* trigonal Te, As_Te defect: DD-RSH-CAM nearest-neighbour As–Te distance, charge state -1 2.65 Å, off-centre displacement of the As atom at charge -1 0.04 Å